In2GaPSb2 (I-4m2) by PBEsol -> bulk modulus 52 GPa
Pt2RhCu3 (P4/mmm) by PBEsol+DMFT -> largest lasting moment of a d shell in the paramagnet 0.314 μB, largest instantaneous moment of a d shell 1.214 μB, mass enhancement of the quasiparticles 1.179
α-Ti3C2Si by vdW-DF2 -> formation energy -0.80 eV/atom
KSnH (P21/m) by PET-MAD-S 1.6 (machine-learned potential) -> bulk modulus 16 GPa
Ti4N (Cmmm) by PBEsol -> lowest optical phonon at the zone centre (negative if imaginary) 65.42 cm⁻¹
Mg2Rh (P-3m1) by r2SCAN+rVV10 -> volume 16.2 Å³/atom
LaAuAl6 (P4/mmm) by PET-OMAD-S (machine-learned potential) -> elastic constant C44 31.36 GPa, Poisson's ratio (Hill average) 0.335, longitudinal speed of sound in a polycrystal 4.690 km/s, transverse speed of sound in a polycrystal 2.339 km/s, elastic Debye temperature 289.4 K
CsNa2P (R-3m) by PET-MAD-S 1.6 (machine-learned potential) -> shear modulus (Hill average) 9.96 GPa, Young's modulus (Hill average) 24.48 GPa, elastic constant C11 53.67 GPa, elastic constant C12 9.59 GPa, elastic constant C13 0.63 GPa, elastic constant C33 22.01 GPa
Pd3Pt3Ag2 (P2/m) by PBEsol -> longitudinal speed of sound in a polycrystal 4.367 km/s, transverse speed of sound in a polycrystal 2.022 km/s, elastic Debye temperature 274.1 K
AlIn3SnO8 (Cm) by PBEsol -> static dielectric constant 10.4
Ag4Mg2InGa (P4/mmm) by HSE06 -> bulk modulus 75 GPa
InGeO3 (P-31m) by LDA -> formation energy -1.74 eV/atom
chalcopyrite GaAlAs2 by PET-OMat-S+D3(BJ) (machine-learned potential) -> volume 22.9 Å³/atom
BaAg2HfSe2S2 (C2) by PBEsol -> density 6.146 g/cm³, mean distance to the nearest neighbour 2.551 Å, lattice constant a 9.802 Å, lattice constant b 8.366 Å, lattice constant c 6.581 Å, β of the conventional cell 131.0 °
WAs2 (C2/m), -0.5% (001) biaxial strain by r²SCAN -> volume 16.9 Å³/atom
In2Ga4PAs5 (P3m1) by WC -> volume 24.5 Å³/atom